DFT results

Within ωB97M-V/SMD//B3LYP-D4 with no outer waters, [Mo(H$_{3}$SiO$_{4}$)(OH)$_{3}$(H$_{2}$O)](aq) (trigonal bipyramidal, triplet, ligand bound by 1 O, protonated at O ×3; ligand, in any protonation state: silicate) is found to have a Mo–O(ligand) Wiberg bond index of 0.58, a smallest Mo–O(hydroxide) Wiberg bond index (WBI) of 0.82, a highest Wiberg bond index (WBI) between Mo and a hydroxide ligand of 0.86 and a WBI for the Mo–O$_{water}$ bond of 0.28.